[GGA-PBEsol] Al6 As1 P5 (space group C222), at 1 GPa (remark: without LO-TO splitting): highest zone-center phonon = 447 cm-1
[r²SCAN] CdSiP2 (space group I-42d), +1.2% uniaxial strain along [110]: lattice constant a = 5.730 Å, lattice constant c = 10.40 Å, density = 3.938 g/cm³, mean distance to the nearest neighbour = 2.334 Å, shortest distance from P to its first shell of neighbours = 2.256 Å, longest distance from P to its first shell of neighbours = 2.581 Å [experimental value: unstrained CdSiP2 (I-42d): a = 5.678 Å; unstrained CdSiP2 (chalcopyrite, I-42d): density 4 g/cm³]
[r2SCAN-L] Ag1 Ga1 Ni2 (space group I4/mmm): volume = 13.0 Å³/atom
[PET-OMAD-S (machine-learned potential)] Hf1 In1 S1 (space group P4/nmm): volume = 19.3 Å³/atom